At the r²SCAN level, fresnoite (Ba2O8Si2Ti) shows a shear modulus of 41 GPa and a Young's modulus of 106 GPa. Measurements on it find a shear modulus of 42.1 GPa (fresnoite, 298 K, isotropic average, constant electric field).